Calculated properties

1. bare Ru(0001), C atom (in C10H10ClHf; bonded to H, 2 C and Hf; one of 8 alike) of reacted HfCp2Cl2 (split into C10H10ClHf (on Ru) and Cl (on Ru)), coverage 0.99 per nm²: RPBE ΔSCF on r2SCAN+rVV10 geometries (remark: its lab check passed, but had no case like this; other products may be lower; a charge-transfer final state, so the main line may lie higher) core-level C 1s binding energy (from the Fermi level, calibrated to one measured line) 284.73 eV
2. reaction SiF* → F* + Si* on Si-terminated hexagonal MoSi2(10-11): optB88-vdW//rev-vdW-DF2 (remark: not checked against measurements) reaction energy (each species adsorbed separately) 0.07 eV